ZnNa4As2 (R-3m, No. 166); PET-MAD-S 1.6 (machine-learned potential); bulk modulus B 23 GPa
LiCNS (R3m, No. 160); rev-vdW-DF2; bulk modulus B 17 GPa
La3O4Br (P4/mmm); SG4; bulk modulus B 55 GPa
CuAg (R-3m, No. 166); hybrid DFT (HSE06); bulk modulus B 102 GPa
PtPd2NiGe2 (P-4m2); SevenNet-l3i5 (machine-learned potential); bulk modulus B 151 GPa
In2CdCo6Sc3 (C2/m, No. 12); PET-OMat-S (machine-learned potential); bulk modulus B 125 GPa
In4B2As3Sb3 (P3m1, No. 156); PET-MAD-S 1.6 (machine-learned potential); bulk modulus B 53 GPa
HfGa2MgO6 (R3, No. 146); MACE-MPA-0 (machine-learned potential); bulk modulus B 159 GPa
Al4Pt2Ru (R-3m, No. 166); DFT (PBEsol); bulk modulus B 177 GPa
ZnCd4Se2Te3 (Imm2, No. 44); PET-OMat-S (machine-learned potential); bulk modulus B 40 GPa
CaO2 (Immm); DFT (PBEsol); bulk modulus B 102 GPa
OsBeGe (I4mm, No. 107); DFT (PBEsol); bulk modulus B 229 GPa
Y2SiS (R-3m); DFT (r2SCAN); bulk modulus B 74 GPa
Ca2NaAsO (P4/mmm, No. 123); DFT-LDA; bulk modulus B 70 GPa
SnSr2BaO (P4/mmm, No. 123); SevenNet-0 (machine-learned potential); bulk modulus B 42 GPa
Hf2SnSiO8 (P2/m, No. 10); DFT (PBEsol); bulk modulus B 221 GPa
NaMgVO4 (Cmcm); DFT (PBEsol); bulk modulus B 92 GPa
YInSc2N4 (P2/m, No. 10); DFT (PBEsol); bulk modulus B 190 GPa
BeSnPAs (I212121); DFT-LDA; bulk modulus B 76 GPa
AuBa (P63/mmc, No. 194); PET-OMAD-S (machine-learned potential); bulk modulus B 39 GPa
Al2ZnHf3 (P4/mmm, No. 123); DFT (PBEsol); bulk modulus B 118 GPa
NbTiGe2Si2 (F222, No. 22); PET-MAD-S 1.6 (machine-learned potential); bulk modulus B 139 GPa
CdHg4S5 (I-4m2, No. 119); PET-OMAD-S (machine-learned potential); bulk modulus B 59 GPa
HfAu5 (P-62m); HISS; bulk modulus B 159 GPa